Simulation summary

crystal, symmetry, system, functional, remark, result
alpha-quartz SiO2, "P3_221, #154", "lithium-carbon pair (Li(i)–C(O)), net spin 1 μB at charge 0 and 0 μB at charge -1", HISS, such values missed their lab check, "relaxation energy (charge 0, from the geometry of charge -1) 1.26 eV; Huang Rhys factor (charge 0, from the geometry of charge -1) 25; effective phonon energy (charge 0, along the 0/-1 configuration coordinate) 42 meV; relaxation energy (charge -1, from the geometry of charge 0) 1.28 eV; Huang Rhys factor (charge -1, from the geometry of charge 0) 23; effective phonon energy (charge -1, along the 0/-1 configuration coordinate) 46 meV"
o-HfO2, "Pca2_1, #29", "vacancy-magnesium pair (V(O)–Mg(Hf)), charge +1, spin 1/2, on the O site with 3 Hf at a mean 2.10 Å, about C1 symmetry, nucleus: O with 3 Hf at 2.04 to 2.23 Å, 2.56 Å from the atom with the most spin", hybrid DFT (HSE06), this charge is never the stable one; the electron may be partly the host's own, isotropic ¹⁷O hyperfine coupling a -15.3 MHz; axial ¹⁷O hyperfine coupling b (A∥ = a + 2b) -14.5 MHz; quadrupole coupling eQVzz/h of ¹⁷O 2.09 MHz; field-gradient asymmetry η 0.74; net spin on the atom (in its Voronoi cell) 0.082 electrons; net s spin on the atom (in its PAW sphere) 0.003 electrons
W, Pm-3n, "Mn migration by the vacancy mechanism, on W's site, paired with a vacancy of W", PBEsol on r²SCAN geometries, not checked against measurements, migration barrier (in all three dimensions) 2.76 eV; top of the highest hop in which the guest moves (above the lowest guest-vacancy pair) 2.58 eV; solute-vacancy binding energy (positive if they attract) -0.01 eV
gas-phase ion-pair formation e⁻ + MgCpCl → MgCp⁺ + Cl⁻ + e⁻, -, -, r²SCAN-D4//ωB97X-D3(BJ), not checked against measurements, thermochemical threshold energy at 0 K 7.89 eV